Within r²SCAN+rVV10, the ligand transfer F* + AlCl(CH3)2 → CH3* + AlFCl(CH3), which hands CH3 to a top Al atom (originally bonded to 6 F; already with 1 CH3 in place of as many F) on α-AlF3(01-12) at its sixfold-coordinated site (1.92 nm² surface cell) is found to have a C-Al distance at the transition state (a bond that the reaction forms) of 2.66 Å, a Al-F distance at the transition state (a bond that the reaction forms) of 1.95 Å, a Al-C distance at the transition state (a bond that the reaction breaks) of 2.01 Å, a F-Al distance at the transition state (a bond that the reaction breaks) of 3.50 Å and a lower bound on the transition state's imaginary frequency of 92 cm-1.

B on In's site in bixbyite In2O3 (space group Ia-3) (C2-symmetric In site, charge +2, B relaxed off the site, no free-carrier scattering) was studied in PBEsol (partly with r²SCAN force constants) + T-matrix and Boltzmann transport (remark: the same calculation in r2SCAN missed its lab check on dopants that give free carriers; the defect's scattering is probably a little low; rough, as it's largely extrapolated to long waves), where its lattice thermal conductivity at 300 K (1e21 defects/cm³) equals 4.79 W/(m K).

Within r²SCAN with HSE06 band edges + a polaron self-interaction correction, Be on Sc's site in cubic Sc2O3 (space group Ia-3) (on the 24d site with 6 O neighbours at a mean 2.12 Å) (remark: a charge may not be stable; this method missed its lab check on levels) is found to have a zero phonon line (electron capture at charge 0) of 4.24 eV, a relaxation energy (electron capture at charge 0) of 1.07 eV, a mean phonon energy (electron capture at charge 0) of 62 meV, a lower bound on the Huang Rhys factor (electron capture at charge 0) of 17.4, a classical barrier to nonradiative capture (electron capture at charge 0) of 2.33 eV and an emission width at 300 K (electron capture at charge 0) of 0.66 eV.

Within rev-vdW-DF2, tetragonal MoSi2(110)/graphene-bilayer coincidence interface with B replacing Si (area per solute 0.71 nm², commensurate at 4:13 surface cells, twist angle of 13.9°, in-plane strains of 2.1% and 1.8% in the graphene) (remark: not checked against measurements; an idealized interface, with no sites tried inside the graphene; the solute relaxes over 1 Å off that site) is found to have a segregation energy from a substitutional site in bulk MoSi2 (negative if bound) (most stable site) of -0.10 eV.

a Ge vacancy near the SiO2/Si0.5Ge0.5(001) interface (Si0.5Ge0.5 strained to Si) (2.0 Å into Si0.5Ge0.5 from interface 2, local environment 1 Ge + 3 Si) was studied in HISS (remark: one site in one model; one charge is only metastable; the defect moves or rebonds away from this site; not converged with the cell's size; the same calculation in HSE06 missed its lab check), where its transition level above valence band of Si0.5Ge0.5 (+2/+1) equals -0.61 eV.

the dissociation of adsorbed Al(CH3CH(CH2)CH3)(CH2CHCH2) into adsorbed Al(CH3CH(CH2)CH3) and CH2CHCH2 on Al-terminated NiAl(100) was studied in harmonic transition-state theory on rev-vdW-DF2 (remark: this method missed its lab check on barriers), where its log10 of the forward rate constant in s⁻¹ (200 °C) equals 7.7, its log10 of the forward rate constant in s⁻¹ (300 °C) equals 8.7, its log10 of the forward rate constant in s⁻¹ (400 °C) equals 9.4 and its log10 of the backward rate constant in s⁻¹ (300 °C, per site at unit coverages) equals 1.8.

the O2/Rh(100) adsorption system was studied in detailed balance with unit sticking on optB88-vdW//rev-vdW-DF2 (remark: the same calculation in rev-vdW-DF2 missed its lab check on binding energies), where its log10 of the desorption rate constant in s⁻¹ (200 °C) equals -4.0, its log10 of the desorption rate constant in s⁻¹ (300 °C) equals -0.4 and its log10 of the desorption rate constant in s⁻¹ (400 °C) equals 2.0.

The etch step (*O)3SiF + HF(g) + H2O(g) → (*O)2SiF2 + *OH + H2O(g) (HF breaking the Si-O back bond, with H2O as the proton's relay; biaxially strained by -2%) on OH-terminated SiO2(101) (α-cristobalite, single silanols, 4.9 OH nm⁻²) (1.57 nm² surface cell) was studied in HSE06-D3(BJ)//r²SCAN+rVV10 with a CCSD(T) cluster correction (remark: r2SCAN+rVV10 missed its lab check on barriers; a better way to the gas may need less), where its overall barrier (largest rise from any state to a later one, desorption included) equals 1.53 eV.

Within optB88-vdW//rev-vdW-DF2, the dissociation of adsorbed SiICH3 into adsorbed SiCH3 and adsorbed I on the Si-terminated (021) surface of ZrSi2 (c < a < b setting) (remark: not checked against measurements) is found to have a reaction energy (each species adsorbed separately) of -0.82 eV.

An O atom (bonded to 2 In and 2 Ga; 3.25 Å from the defect) at interstitial H (charge +1; as a hydroxyl; nearest metals Ga at 2.3 Å, Zn at 2.5 Å, Ga at 2.7 Å, In at 2.7 Å and Ga at 3.0 Å) in amorphous indium gallium zinc oxide with an atomic ratio of In:Ga:Zn = 3:2:1 was studied in LAK on r²SCAN geometries (remark: such values missed their lab check; a learned potential made the glass), where its quadrupole coupling C_Q of ¹⁷O equals 2.61 MHz.

O vacancy in amorphous In–Ga–Mg–O with a cation ratio In:Ga:Mg of 1:1:1 (mean over 4 sites with 1 In + 2 Ga + 1 Mg around the O site, Fermi level at the conduction band minimum, against ½O2) was studied in hybrid DFT (HSE06) (remark: a learned potential made the glass; not checked against measurements; at some sites another trap is over 1 eV lower), where its formation energy (charge 0) equals 3.92 eV.

atomic layer deposition (thermal) of cobalt on Co(0001) from the amidinate Co(iPr-amd)2 and then NH3 (doses: 10 Pa for 2 s then 100 Pa for 10 s, with 5 s purges, iPr-amd: N,N'-diisopropylacetamidinate) was studied in a mean-field microkinetic model on r²SCAN+rVV10//rev-vdW-DF2 (worse than guessing on published processes) (remark: this model missed its lab check; the precursor already loosens a ligand as it lands; the model has no sink for the precursor's carbon, so any that stays limits growth; the precursor may be bound too weakly, as this method favours another spin; saturation is unsure, as dense layers rebuild the surface; no growth of Co, with solid C favoured; that may be false, as this functional puts deposition too far uphill), where its net Co growth per cycle (100 °C) equals 0.00 atoms/nm² and its net Co growth per cycle (200 °C) equals 0.018 atoms/nm².

Within DFT (r2SCAN), a single interstitial In atom in a-Ru80P20 (relaxed from the largest voids, site-averaged) (remark: a learned potential made the glass) is found to have a Bader charge of In (at rest) of 0.71 e, a Bader volume of In (at rest) of 14.5 Å³, a magnetic moment of In (at rest) of 0 μB and a distance from In to its nearest atom (at rest) of 2.59 Å.

Within r²SCAN+rVV10//rev-vdW-DF2, the Si2H6 adsorbate on a Ni/Si-terminated NiSi(010) slab (bulk axes b < a < c) (remark: the same calculation in rev-vdW-DF2 missed its lab check; an adsorbate has partly split) is found to have an adsorption energy (negative if bound) of -1.78 eV and a formation energy (against SiH4(g) and H2(g)) of -1.66 eV.

Within HSE06//r²SCAN+rVV10, hydroxylated, reconstructed tetragonal SrTiO3(001) with a SrO termination, twofold Sr-bridging OH and lattice OH, following replacement of 5.0 OH per nm² by Cl (1.21 nm² surface cell) (remark: a rebuilt layer, which a real surface needn't reach) is found to have a highest occupied level of the slab's upper half (relative to vacuum) of -7.29 eV and a lowest unoccupied level of the slab's upper half (relative to vacuum) of -3.52 eV.

Nd-substituted polar orthorhombic HfO2 with Nd on 6.25% of cation sites and 1.56% of the O sites vacant to compensate it (coherently strained (001) film, 0% biaxial, disorder represented by one Hf30Nd2O63 quasirandom cell, single ferroelectric domain, 1-axis long, 3-axis parallel to the fluorite-referenced polarization) was studied in DFT (PBEsol) (remark: not checked against measurements), where its elastic constant C44 equals 85 GPa, its elastic constant C55 equals 79 GPa and its elastic constant C66 equals 115 GPa.

Within PBEsol + Kubo-Greenwood, randomly placed Ag atoms on Ti sites in TiSi2 (titanium silicide) (space group Fddd) (c = 6.2/100 per lattice site, or 19% relative to Ti sites only, static ions, directional average) is found to have a residual resistivity of 178 μΩ cm and a residual resistivity per defect concentration of 29 μΩ cm per % of sites.

The reaction Ni* + 2 F* + 2 HNMe2(g) → Ni vacancy + Ni(NMe2)2(g) + 2 HF(g) at a top Ni atom (originally bonded to 5 F) on NiF2(110) (1.20 nm² cell) was studied in rev-vdW-DF2//r²SCAN+rVV10 (remark: r2SCAN+rVV10 missed its lab check on which materials etch; its electronic state is in doubt), where its overall reaction energy per atom removed equals 3.97 eV.

Within rev-vdW-DF2//r²SCAN+rVV10, the reaction O(surface) + 2 HF(g) → 2 F(surface) + H2O(g) on rearranged bare monoclinic ZrO2(001) after replacement of 0.9 O/nm² with 2 F each (1.07 nm² surface cell) (remark: not checked against measurements; a rebuilt layer, which a real surface needn't reach) is found to have a mean reaction energy (from zero up to this coverage) of -2.82 eV.

BP (F-43m) with Ge on 1.56% of the P sites (6.7×10²⁰ cm⁻³) (periodic array of neutral dopants, at the undoped r2SCAN lattice, no spin-orbit coupling) was studied in TASK on r²SCAN geometries (remark: not checked against measurements), where its dopant scattering potential for holes (rms matrix element times cell volume, between states 0.60 Å⁻¹ apart and 0.33 eV from the band edge) equals 35 eV Å³.

The band of the symmetric Si-H stretch of SiH3 bonded to Si (one mode per cell) at the reacting site after the step Si2H6(g) → SiH3* + SiH3* (at two bonded surface atoms (bare Si and bare Ge)) on otherwise H-terminated Si(110) (cell area 1.3 nm²) was studied in r²SCAN+rVV10 (remark: not checked against measurements; the product may have lower forms), where its infrared intensity (per cell, field normal to the surface) equals 5.8 km/mol.

Within DFT (LDA), a bilayer of BiTeI (Te-Bi-I from the bottom) in AbC BaC stacking (sites lettered from the bottom, anions in capitals) (remark: not checked against measurements) is found to have an energy relative to AbC AcB stacking of -5.03 meV per unit cell, an interlayer spacing between the facing atomic planes of 2.999 Å, an electrostatic potential step (vacuum above minus below) of -685.9 mV, an interlayer shear mode of rigid layers of 14.0 cm-1 and an interlayer breathing mode of rigid layers of 24.1 cm-1.

Within r²SCAN+rVV10 + harmonic transition-state theory on rescaled rev-vdW-DF2 geometries and vibrations, outward P diffusion at Pd(111) (phosphorus at 1.7 atoms/nm², resurfacing from the most favorable site at most 2.15 Å deep to the most favorable surface site) (remark: not checked against measurements) is found to have a log10 of the rate constant in s⁻¹ (200 °C) of -0.8, a log10 of the rate constant in s⁻¹ (300 °C) of 1.7 and a log10 of the rate constant in s⁻¹ (400 °C) of 3.4.

Within r²SCAN+rVV10//rev-vdW-DF2, Hdmap adsorbed on Al-terminated Ni2Al3(10-11) (Hdmap: 1-dimethylamino-2-propanol) (remark: the same calculation in rev-vdW-DF2 missed its lab check) is found to have an adsorption energy (negative if bound) of -1.48 eV and a formation energy (against CH4(g), H2O(g), NH3(g) and H2(g)) of 3.60 eV.

Within r²SCAN on r²SCAN+rVV10 geometries, a surface F atom (bonded to Hf; 0.5 Å below the adsorbate-free surface's top heavy atom) beside reacted AlHMe2 (split into CH3Al (on F) and CH4 (with no bond to the surface)) on fluorinated monoclinic HfO2(-111), with 18.3 F per nm² (coverage 0.76 per nm²) (remark: the surface is metastable, as it has a lower form; other products may be lower) is found to have a Bader charge of F (ground state) of -0.68 e and a Bader charge of F (with the core hole, counting its charge) of 0.04 e.

Within PBEsol on r²SCAN geometries, dissolved V in Ti5Si3 (titanium silicide) (space group P6_3/mcm) (rich limits from the elemental reference phases or the onset of spontaneous vacancy formation, neglecting secondary compound phases) (remark: the same calculation in r2SCAN missed its lab check) is found to have an equilibrium activation energy of diffusion by Ti vacancies, from its most stable site (Ti-rich) of 6.06 eV and an equilibrium activation energy of diffusion by Ti vacancies, from its most stable site (Si-rich) of 4.72 eV.

NaCl-type MgO supercell (16 f.u.) with 1 Hf substituting for Mg and 1 Mg vacancy (minimum-energy configuration among those sampled, fully optimized, I4/mmm symmetry, a ≤ b ≤ c in pseudocubic notation) was studied in DFT (PBEsol) (remark: the same calculation in r2SCAN+rVV10 missed its lab check), where its soft-mode frequency along a equals 252 cm-1, its soft-mode frequency along b equals 252 cm-1, its soft-mode frequency along c equals 277 cm-1, its soft-mode share of the ionic permittivity along a equals 0.16, its soft-mode share of the ionic permittivity along b equals 0.16 and its soft-mode share of the ionic permittivity along c equals 0.41.

Within RPBE on r²SCAN geometries, interstitial Nb in V2AlC (space group P63/mmc) (remark: not checked against measurements; it pushes an atom of V off its site) is found to have a solution energy (against bulk Nb) of 3.99 eV.

dissociation of adsorbed Ru(C6H6) into adsorbed Ru and adsorbed C6H6 on Al-terminated RuAl(100) precovered with 9.3 Al atoms/nm² (surface cell area 1.07 nm²) was studied in rev-vdW-DF2 (remark: this method missed its lab check on clean surfaces' barriers; only an estimate, as no saddle converged; it binds differently on the clean surface; the clean surface's value is doubtful), where its energy of the transition state less that on the clean surface, both relative to the gas equals -1.80 eV.

the oxidation of the Ge–Si bond in SiGe (modeled as a Ge(SiH3)3-SiH3 cluster) by H2O2 together with F⁻ in aqueous solution (3 additional explicit water molecules, 1 M preassociated etchant, stepwise oxidation) was studied in r²SCAN-D4/SMD//B3LYP-D4 (remark: this method missed its lab check; the change with temperature is unreliable; ωB97M-V's barriers for Ge and SiGe are far above those from measured etch rates), where its log10 of the Eyring rate per bond in s⁻¹ (80 °C, 1 mol/L of preassociated etchant) equals 3.2.

Within harmonic transition-state theory on optB88-vdW//rev-vdW-DF2, CoH(PF3)4* ⟶ CoH(PF3)3* + PF3* on Co/Si-terminated CoSi(100) with a N(CH3)2 areal density of 2.6 per nm² (surface cell area 1.56 nm²) (remark: the same calculation in rev-vdW-DF2 missed its lab check on clean surfaces' barriers; it may split as it lands; only an estimate, as no saddle converged; may be too fast, as any rise to the separated fragments isn't counted) is found to have a log10 of the forward rate constant in s⁻¹ (200 °C) of 3.6, a log10 of the forward rate constant in s⁻¹ (300 °C) of 4.9 and a log10 of the forward rate constant in s⁻¹ (400 °C) of 5.8.

Within r²SCAN+rVV10, a free-standing (101) film of 6 cation layers cut from tetragonal (P42/nmc) ZrO2 (indexed on a 3.6 × 3.6 × 5.2 Å cell, with 2 H2O taken up on each face, doped with 1 La for Zr and 1 interstitial H per 45 Å² cell, dopants in the middle layers) (remark: not checked against measurements) is found to have a solution energy (taking up hexagonal La2O3 and H2O and giving off monoclinic ZrO2) of 0.137 eV per La.